Compound & Space group & System & Theory & Specific surface energy [J/m^2] & experiment \\
\hline
NaCa$_2$OsO$_6$ & #14 & (10$\bar{1}$) surface plane & r²SCAN & 0.87 & - \\
cotunnite-type CaF$_2$ & - & (100) surface plane & r²SCAN & 0.74 & CaF2 (phase not stated): surface energy 0.45 J/m² (78 K) \\